Calculated properties

crystal; symmetry; method; result
sodium magnesium hydride; Pnma; r2SCAN; "mean on site force constant (Na) 36 N/m; mean on site force constant (Mg) 120 N/m; mean on site force constant (H) 55 N/m"
SnSb4Te7; P-3m1; r²SCAN+rVV10; "mean on site force constant (Sn) 50 N/m; mean on site force constant (Sb) 62 N/m; mean on site force constant (Te) 64 N/m"
NaBr·2H2O; P2_1/c; r²SCAN+rVV10; "mean on site force constant (Na) 54 N/m; mean on site force constant (O) 555 N/m; mean on site force constant (H) 271 N/m; mean on site force constant (Br) 40 N/m"
O7Sc2V2; P-1; r²SCAN+U; "mean on site force constant (Sc) 229 N/m; mean on site force constant (V) 469 N/m; mean on site force constant (O) 204 N/m"
molybdenite (molybdenum disulfide); P6_3/mmc; r²SCAN+rVV10; "mean on site force constant (Mo) 422 N/m; mean on site force constant (S) 210 N/m"
MnS6Sr5; C2/m; r²SCAN+rVV10; "mean on site force constant (Sr) 94 N/m; mean on site force constant (Mn) 26 N/m; mean on site force constant (S) 84 N/m"
orthorhombic neodymium manganite; -; r²SCAN+U; "mean on site force constant (Nd) 205 N/m; mean on site force constant (Mn) 318 N/m; mean on site force constant (O) 163 N/m"
CaGeMn; P4/nmm; r2SCAN; "mean on site force constant (Ca) 70 N/m; mean on site force constant (Mn) 100 N/m; mean on site force constant (Ge) 106 N/m"
AlCuHg2Se4; I-4; r²SCAN+rVV10; "mean on site force constant (Cu) 67 N/m; mean on site force constant (Hg) 67 N/m; mean on site force constant (Al) 162 N/m; mean on site force constant (Se) 130 N/m"
B2Na2O10TeTm2; P2_1/c; r2SCAN; "mean on site force constant (Na) 44 N/m; mean on site force constant (Tm) 265 N/m; mean on site force constant (B) 627 N/m; mean on site force constant (Te) 773 N/m; mean on site force constant (O) 293 N/m"
InMg2O6W; P1; r²SCAN+U; "mean on site force constant (Mg) 167 N/m; mean on site force constant (In) 272 N/m; mean on site force constant (W) 559 N/m; mean on site force constant (O) 215 N/m"
Cl5CoCs3; I4/mcm; r²SCAN+U+rVV10; "mean on site force constant (Cs) 29 N/m; mean on site force constant (Co) 162 N/m; mean on site force constant (Cl) 55 N/m"
theta-alumina; -; r2SCAN; "mean on site force constant (Al) 386 N/m; mean on site force constant (O) 307 N/m"
Ba3MnO9Ru2; P-3m1; r²SCAN+U; "mean on site force constant (Ba) 110 N/m; mean on site force constant (Mn) 117 N/m; mean on site force constant (Ru) 496 N/m; mean on site force constant (O) 159 N/m"
F6GaLiRb2; R-3m; r2SCAN; "mean on site force constant (Rb) 51 N/m; mean on site force constant (Li) 40 N/m; mean on site force constant (Ga) 378 N/m; mean on site force constant (F) 106 N/m"
BaCr2O4; Pmmn; r²SCAN+U; "mean on site force constant (Ba) 113 N/m; mean on site force constant (Cr) 350 N/m; mean on site force constant (O) 201 N/m"